diamond (C), nearest-neighbor O$_{\mathrm{C}}$–Sn$_{\mathrm{C}}$ pair, charge +1, spin 1/2, about Cs symmetry, nucleus: C with 4 C at 1.53 to 1.54 Å, 3.7 Å from the atom with the most spin, mean of 2 alike by r²SCAN on HSE06 geometries (remark: in a test radical the isotropic part was over 25% off the all-electron value) -> isotropic HFCC for ¹³C 12.2 MHz, dipolar ¹³C hyperfine coupling constant T (A∥ = a$_{iso}$ + 2T) 1.67 MHz
4H-SiC (space group P63mc), Mg on Si's site next to P on Si's site, 4H polytype, charge 0, spin 1/2, on the quasi-cubic site of Si and the quasi-cubic site of Si, about C1 symmetry, nucleus: C with 4 Si at 1.88 to 1.90 Å, 2.87 Å from the atom with the most spin by DD-PBE0 on HSE06 geometries -> isotropic HFCC for ¹³C 13.9 MHz, dipolar ¹³C hyperfine coupling constant T (A∥ = a$_{iso}$ + 2T) 6.40 MHz, Voronoi atomic spin population ρ 0.058 electrons